1. splitting of chemisorbed CF<sub>3</sub>C(O)CC(CF)O into adsorbed CC(O)CC(CF<sub>3</sub>)O and a fluorine adatom on Al-terminated θ-CuAl<sub>2</sub>(001): r2SCAN+rVV10//rev-vdW-DF2 (remark: the same calculation in rev-vdW-DF2 missed its lab check; the surface itself rearranges) activation barrier from the adsorbed reactant 0.41 eV
2. the reaction CH3C(C)CHC(CH3)CH2O* → CH3C(C)CHC(CH3)CHO* + H* on Ru(0001): optB88-vdW//rev-vdW-DF2 (remark: the same calculation in rev-vdW-DF2 missed its lab check) activation barrier from the adsorbed reactant 0.72 eV
3. the reaction CH3CH(CH3)OH* → CH3CH(CH2)OH* + H* on Mo(110): rev-vdW-DF2 (remark: this method missed its lab check) activation barrier from the adsorbed reactant 0.69 eV, energy of the transition state relative to the gas-phase reactant -0.34 eV
4. surface reaction AlH<sub>2</sub>(Me-amd)(ads) → AlH<sub>2</sub>(ads) + Me-amd(ads) on Ir(111), Me-amd: N,N'-dimethylacetamidinate: RPBE//rev-vdW-DF2 (remark: a bond is so stretched that an adsorbate may be little more than its pieces) activation barrier from the adsorbed reactant 1.53 eV